Simulation summary

r²SCAN+rVV10 predicts that plumbous oxide (space group Pnma) has a mean Bader atomic volume of lead of 24.0 Å3 and a mean Bader atomic volume of oxygen of 13.5 Å3.
DFT (r2SCAN) predicts that the Sc-Co-Ni compound Sc6CoNi5 (space group Cmmm) has a mean Bader atomic volume of scandium of 10.8 Å3, a mean Bader atomic volume of cobalt of 20.1 Å3 and a mean Bader atomic volume of nickel of 20.5 Å3.
r²SCAN+rVV10 gives C4HN7O3 (space group P2_1/c) a mean Bader atomic volume of carbon of 7.8 Å3, a mean Bader atomic volume of hydrogen of 1.6 Å3, a mean Bader atomic volume of oxygen of 14.8 Å3 and a mean Bader atomic volume of nitrogen of 14.1 Å3.
DFT (r2SCAN) predicts that Ti4ZnAlN2 (space group P-6m2) has a mean Bader atomic volume of titanium of 10.1 Å3, a mean Bader atomic volume of zinc of 20.4 Å3, a mean Bader atomic volume of aluminum of 20.9 Å3 and a mean Bader atomic volume of nitrogen of 11.2 Å3.
DFT (r2SCAN) predicts that the Ta-Mn-Pt compound TaMn4Pt15 (space group P4/mmm) has a mean Bader atomic volume of tantalum of 11.4 Å3, a mean Bader atomic volume of manganese of 9.7 Å3 and a mean Bader atomic volume of platinum of 16.8 Å3.
DFT (r2SCAN) predicts that the La-Mg-In compound LaMgIn (space group Imma) has a mean Bader atomic volume of lanthanum of 27.6 Å3, a mean Bader atomic volume of magnesium of 12.1 Å3 and a mean Bader atomic volume of indium of 39.4 Å3.
DFT (r2SCAN) gives the Mg-In compound Mg5In (space group Cm) a mean Bader atomic volume of magnesium of 18.2 Å3 and a mean Bader atomic volume of indium of 44.4 Å3.
DFT (r2SCAN) gives the Ce-Rh-In compound Ce2RhIn8 (space group P4/mmm) a mean Bader atomic volume of cerium of 22.4 Å3, a mean Bader atomic volume of rhodium of 21.8 Å3 and a mean Bader atomic volume of indium of 25.4 Å3.
r²SCAN+rVV10 gives K8I3BrCl4 (space group R-3m) a mean Bader atomic volume of potassium of 22.1 Å3, a mean Bader atomic volume of iodine of 57.9 Å3, a mean Bader atomic volume of bromine of 49.1 Å3 and a mean Bader atomic volume of chlorine of 41.2 Å3.
DFT (r2SCAN) predicts that palladium gold boride (Pd3AuB) (space group C2/m) has a mean Bader atomic volume of palladium of 15.2 Å3, a mean Bader atomic volume of gold of 18.8 Å3 and a mean Bader atomic volume of boron of 6.8 Å3.
DFT (r2SCAN) gives magnesium rhodium iridium boride (MgRhIr2B) (space group P4/mmm) a mean Bader atomic volume of magnesium of 5.3 Å3, a mean Bader atomic volume of rhodium of 17.2 Å3, a mean Bader atomic volume of iridium of 20.0 Å3 and a mean Bader atomic volume of boron of 5.4 Å3.
DFT (r2SCAN) predicts that Ruddlesden-Popper barium orthoplumbate (space group I4/mmm) has a mean Bader atomic volume of barium of 24.8 Å3, a mean Bader atomic volume of lead of 13.0 Å3 and a mean Bader atomic volume of oxygen of 15.4 Å3.
r²SCAN+rVV10 gives KTl3U2Te6 (space group C2/m) a mean Bader atomic volume of potassium of 21.3 Å3, a mean Bader atomic volume of thallium of 33.1 Å3, a mean Bader atomic volume of uranium of 23.6 Å3 and a mean Bader atomic volume of tellurium of 44.6 Å3.
r²SCAN+U gives Bi2Cu(SeO3)4 (space group P2_1/c) a mean Bader atomic volume of bismuth of 17.7 Å3, a mean Bader atomic volume of copper of 10.5 Å3, a mean Bader atomic volume of selenium of 16.7 Å3 and a mean Bader atomic volume of oxygen of 14.7 Å3.
r²SCAN+U predicts that CrSnF5 (space group Immm) has a mean Bader atomic volume of chromium of 7.6 Å3, a mean Bader atomic volume of tin of 20.2 Å3 and a mean Bader atomic volume of fluorine of 16.2 Å3.
DFT (r2SCAN) predicts that the La-Ni-Al compound LaNi4Al6 (space group P-6m2) has a mean Bader atomic volume of lanthanum of 21.0 Å3, a mean Bader atomic volume of nickel of 22.7 Å3 and a mean Bader atomic volume of aluminum of 8.9 Å3.
r²SCAN+rVV10 gives bismuth gold selenide (Bi3AuSe2) (space group P-3m1) a mean Bader atomic volume of bismuth of 26.1 Å3, a mean Bader atomic volume of gold of 25.4 Å3 and a mean Bader atomic volume of selenium of 31.4 Å3.
DFT (r2SCAN) predicts that KNa(OH)2 (space group I4/mcm) has a mean Bader atomic volume of potassium of 18.6 Å3, a mean Bader atomic volume of sodium of 8.5 Å3, a mean Bader atomic volume of oxygen of 18.8 Å3 and a mean Bader atomic volume of hydrogen of 3.1 Å3.
r²SCAN+rVV10 predicts that Ca3IBr5 (space group Cmmm) has a mean Bader atomic volume of calcium of 14.0 Å3, a mean Bader atomic volume of iodine of 52.2 Å3 and a mean Bader atomic volume of bromine of 42.8 Å3.
r²SCAN+rVV10 predicts that RbTlSiTe2S (space group C2/m) has a mean Bader atomic volume of rubidium of 29.5 Å3, a mean Bader atomic volume of thallium of 33.5 Å3, a mean Bader atomic volume of silicon of 11.3 Å3, a mean Bader atomic volume of tellurium of 47.7 Å3 and a mean Bader atomic volume of sulfur of 33.6 Å3.
DFT (r2SCAN) gives francium ytterbium fluoride (Fr3YbF6) (space group R-3m) a mean Bader atomic volume of francium of 40.9 Å3, a mean Bader atomic volume of ytterbium of 12.1 Å3 and a mean Bader atomic volume of fluorine of 17.7 Å3.
DFT (r2SCAN) gives the Mg-Zr-Rh compound MgZr4Rh5 (space group P4/mmm) a mean Bader atomic volume of magnesium of 5.7 Å3, a mean Bader atomic volume of zirconium of 13.3 Å3 and a mean Bader atomic volume of rhodium of 22.6 Å3.
DFT (r2SCAN) predicts that Y2NS (space group P63/mmc) has a mean Bader atomic volume of yttrium of 14.3 Å3, a mean Bader atomic volume of nitrogen of 17.2 Å3 and a mean Bader atomic volume of sulfur of 25.5 Å3.
r²SCAN+rVV10 gives Sn4Se3S (space group P2/c) a mean Bader atomic volume of tin of 23.3 Å3, a mean Bader atomic volume of selenium of 29.9 Å3 and a mean Bader atomic volume of sulfur of 27.0 Å3.
DFT (r2SCAN) gives lanthanum zinc germanide (La2Zn3Ge4) (space group Cmce) a mean Bader atomic volume of lanthanum of 22.0 Å3, a mean Bader atomic volume of zinc of 15.5 Å3 and a mean Bader atomic volume of germanium of 23.2 Å3.
r²SCAN+U+rVV10 gives Fe2GeI8 (space group C2/m) a mean Bader atomic volume of iron of 14.1 Å3, a mean Bader atomic volume of germanium of 19.2 Å3 and a mean Bader atomic volume of iodine of 47.5 Å3.
DFT (r2SCAN) predicts that cobalt ruthenium antimonide (CoRuSb6) (space group C2/m) has a mean Bader atomic volume of cobalt of 13.9 Å3, a mean Bader atomic volume of ruthenium of 19.7 Å3 and a mean Bader atomic volume of antimony of 26.6 Å3.
DFT (r2SCAN) predicts that the Ba-Pt-In-Ga compound BaPt2InGa (space group P4/nmm) has a mean Bader atomic volume of barium of 24.5 Å3, a mean Bader atomic volume of platinum of 26.4 Å3, a mean Bader atomic volume of indium of 20.5 Å3 and a mean Bader atomic volume of gallium of 14.7 Å3.
r²SCAN+rVV10 predicts that RbCdSbBr6 (space group P312) has a mean Bader atomic volume of rubidium of 29.7 Å3, a mean Bader atomic volume of cadmium of 17.1 Å3, a mean Bader atomic volume of antimony of 20.6 Å3 and a mean Bader atomic volume of bromine of 41.4 Å3.
r²SCAN+U predicts that CeMoO4Cl (space group Pc) has a mean Bader atomic volume of cerium of 17.7 Å3, a mean Bader atomic volume of molybdenum of 9.8 Å3, a mean Bader atomic volume of oxygen of 14.0 Å3 and a mean Bader atomic volume of chlorine of 27.3 Å3.
DFT (r2SCAN) gives sodium lead niobium sulfide (Na3Pb2NbS6) (space group C2/m) a mean Bader atomic volume of sodium of 9.6 Å3, a mean Bader atomic volume of lead of 23.4 Å3, a mean Bader atomic volume of niobium of 12.5 Å3 and a mean Bader atomic volume of sulfur of 31.0 Å3.
DFT (r2SCAN) predicts that the Ti-Ag-Al compound Ti2AgAl3 (space group R-3m) has a mean Bader atomic volume of titanium of 13.4 Å3, a mean Bader atomic volume of silver of 26.7 Å3 and a mean Bader atomic volume of aluminum of 14.7 Å3.